When monoclinic Al2Ga2B2Sb3P3 (C2, No. 5) is calculated with PBEsol, the ΔEf is 0.0 eV/atom.
When rhombohedral AuSr2O2I (R-3m, No. 166) is calculated with r2SCAN+D3(BJ), the computed min. direct gap is 2.816 eV.
We ran r2SCAN on orthorhombic Cs4H3Br (Pmmm, No. 47) and found that its atomic volume is 38 Å^3/atom.
We ran r2SCAN+SOC on orthorhombic SnZr5 (Cmmm, No. 65) and found that its ΔEf is -0.3 eV/atom.
When trigonal Sn3Ti2S4Se6 (P3m1, No. 156) is calculated with PET-OMat-S+D3(BJ) (machine-learned potential), the lowest zone-center optical phonon frequency (negative if imaginary) is -67.50 cm^-1.
We ran PET-MAD-S 1.6 (machine-learned potential) on BaPbF4 (P4/mmm) and found that its Voigt–Reuss–Hill shear modulus is 25.36 GPa, its Young's modulus E in the Hill approximation is 67.72 GPa, its Poisson's ratio νH in the Hill approximation is 0.335, its aggregate compressional wave velocity VP is 4.042 km/s, its transverse acoustic velocity vT in polycrystalline form is 2.013 km/s and its Debye characteristic temperature from elastic data is 253.8 K.
We ran PBEsol on LaAg2Al2 (I4/mmm) (+1% uniaxial strain along [110]) (remark: without LO-TO splitting) and found that its ω_max(Γ) is 345 cm^-1.
We ran PBEsol on rhombohedral Sc4Ca3O9 (R-3, No. 148) and found that its Debye characteristic temperature from elastic data is 606.8 K.
We ran r2SCAN on HfTiGe4 (Amm2) (-2.4% biaxial strain in the (001) plane) (remark: without LO-TO splitting) and found that its ω_max(Γ) is 285 cm^-1.
When tetragonal CuAuPtTi (I-4m2, No. 119) is calculated with HSE06, the ΔEf is -0.5 eV/atom.
When Pb2Si3Ge5 (R3m) is calculated with MS2 (remark: doubtful: it includes the strain energy of another functional's geometry), the ΔEf is 0.3 eV/atom.
When Al7As5Sb2 (R3m) (at 3 GPa) is calculated with HSE06 (remark: without LO-TO splitting), the ω_max(Γ) is 405 cm^-1.